DFT-PBEsol run on perovskite KNiF3 [No. 221], +1.5% equibiaxial strain in (001) finished: magnetization M = 0.00 μ_B/atom
DFT-HSE06 run on LaMnSiN [P4/nmm], -2.4% uniaxial strain along [001] finished: magnetization M = 0.71 μ_B/atom
PBE0-1/3 run on Mo2Br7Cl [No. 8] finished: magnetization M = 0.20 μ_B/atom
DFT-r2SCAN run on BaFe2As4O14 [C2/c] (remark: not the ground state) finished: magnetization M = 0.48 μ_B/atom
DFT-r2SCAN run on CuBi2O6 [No. 5] finished: magnetization M = 0.13 μ_B/atom
AM05 run on B2 TiAu, under 5 GPa finished: magnetization M = 0.00 μ_B/atom
DFT-PBEsol run on L12 MnPt3 [No. 221] finished: magnetization M = 1.04 μ_B/atom [lab value: saturation moment per atom 1.03 μB (Cu3Au type, 77 K)]
PBEsol+U run on ZrCrSb [No. 62], +1.6% [010] uniaxial strain finished: magnetization M = 0.00 μ_B/atom
DFT (LDA) run on CsScMnBr6 [No. 149] finished: magnetization M = 0.56 μ_B/atom
DFT-HSE06 run on MgFeRh4Al2 [P4/mmm] finished: magnetization M = 0.59 μ_B/atom
DFT-PBEsol run on Mn2Pd3Ni [No. 12], -0.8% [010] uniaxial strain finished: magnetization M = 1.51 μ_B/atom
PBEsol+SOC run on Cs4IrS4 [C2/m] (remark: not the ground state) finished: magnetization M = 0.31 μ_B/atom
DFT-HSE06 run on Co3Ga2SnGe [No. 15], moments aligned ferromagnetically finished: magnetization M = 0.37 μ_B/atom
SCAN run on Mn2CoZnC [No. 123] finished: magnetization M = 1.51 μ_B/atom
OFR2 run on CrCo2Ge [No. 123], -1.6% equibiaxial strain in (110) finished: magnetization M = 1.00 μ_B/atom
PBEsol+SOC run on Eu2Zn2GeSn [No. 187] finished: magnetization M = 2.31 μ_B/atom
DFT-HSE06 run on WTi2Se6 [No. 162] finished: magnetization M = 0.23 μ_B/atom
rev-vdW-DF2+SOC run on Zr2Ti3Cr [No. 166] finished: magnetization M = 0.22 μ_B/atom
PBEsol+SOC run on WFe3 [No. 123] finished: magnetization M = 1.52 μ_B/atom
DFT-HSE06 run on Fe4Ni5 [I4/mmm] (remark: doubtful: it relaxed to a cell whose proportions differ from the given one's by over 8%) finished: magnetization M = 1.92 μ_B/atom
DFT-r2SCAN run on Sc6IrCo5 [Cmmm] finished: magnetization M = 0.11 μ_B/atom
DFT-r2SCAN run on Fe2CoNiB4 [No. 38], +0.5% equibiaxial strain in (010) finished: magnetization M = 0.23 μ_B/atom
DFT-r2SCAN run on V5CrFe4 [No. 123] (remark: doubtful) finished: magnetization M = 0.27 μ_B/atom
DFT-PBEsol run on Mg2CrN3 [C2/c], on the lattice of Mg2WN3 finished: magnetization M = 0.17 μ_B/atom